Task: estimate the ωB97M-V/SMD//B3LYP-D4 with no outer waters result for aqueous C5H7O2⁻ (singlet; ligand, in any protonation state: acetylacetonate).
Answer: partial charge on the most negative donor atom from intrinsic atomic orbital analysis -0.73 e

Q: What does ωB97M-V/SMD//B3LYP-D4 with no outer waters give for aqueous H2CO3 (singlet, protonated at O ×2; ligand, in any protonation state: carbonate)?
A: The partial charge on the most negative donor atom from intrinsic atomic orbital analysis is -0.65 e and the IAO charge on the most positive H is 0.447 e.

Task: estimate the ωB97M-V/SMD//B3LYP-D4 with no outer waters result for CHN4(1−) (solvent: water) (singlet; ligand, in any protonation state: tetrazolate).
Answer: partial charge on the most negative donor atom from intrinsic atomic orbital analysis -0.40 e

Task: estimate the ωB97M-V/SMD//B3LYP-D4 with no outer waters result for aqueous Cl⁻ (singlet).
Answer: partial charge on the most negative donor atom from intrinsic atomic orbital analysis -1 e

Q: What does ωB97M-V/SMD//B3LYP-D4 with no outer waters give for aqueous C6H10NO6⁺ (singlet, protonated at amine N and carboxyl O ×3; ligand, in any protonation state: nitrilotriacetate)?
A: The partial charge on the most negative donor atom from intrinsic atomic orbital analysis is -0.57 e and the IAO charge on the most positive H is 0.442 e.

Q: What does ωB97M-V/SMD//B3LYP-D4 with no outer waters give for C7H6N2(aq) (singlet, protonated at ring N; ligand, in any protonation state: benzimidazole)?
A: The partial charge on the most negative donor atom from intrinsic atomic orbital analysis is -0.49 e and the IAO charge on the most positive H is 0.364 e.

Task: estimate the ωB97M-V/SMD//B3LYP-D4 with no outer waters result for C10H8N2(aq) (singlet; ligand, in any protonation state: 2,2′-bipyridine).
Answer: partial charge on the most negative donor atom from intrinsic atomic orbital analysis -0.40 e

Task: estimate the ωB97M-V/SMD//B3LYP-D4 with no outer waters result for C2H4NO2(1−) (solvent: water) (singlet, protonated at amide N; ligand, in any protonation state: acetohydroxamate).
Answer: partial charge on the most negative donor atom from intrinsic atomic orbital analysis -0.87 e and IAO charge on the most positive H 0.310 e

Q: What does ωB97M-V/SMD//B3LYP-D4 with no outer waters give for C6H15NO3(aq) (singlet, protonated at alcohol O ×3; ligand, in any protonation state: triethanolamine)?
A: The partial charge on the most negative donor atom from intrinsic atomic orbital analysis is -0.67 e and the IAO charge on the most positive H is 0.411 e.

Task: estimate the ωB97M-V/SMD//B3LYP-D4 with no outer waters result for CH2N5(1−) (solvent: water) (singlet; ligand, in any protonation state: 5-aminotetrazolate).
Answer: partial charge on the most negative donor atom from intrinsic atomic orbital analysis -0.46 e and IAO charge on the most positive H 0.323 e